Computed values

Within DFT-r2SCAN, Ba6PdPt2Ag (space group R3, #146) is found to have an elastic modulus c11 of 34.1 GPa, an elastic modulus c12 of 17.2 GPa, an elastic modulus c13 of 18.3 GPa, an elastic modulus c33 of 36.6 GPa, an elastic modulus c44 of 12.0 GPa and an elastic modulus c14 of -1.1 GPa.
LiSn2SbTe4 (space group P2/m, #10) was studied in r2SCAN+rVV10, where its formation energy per atom equals -0.4 eV atom⁻¹.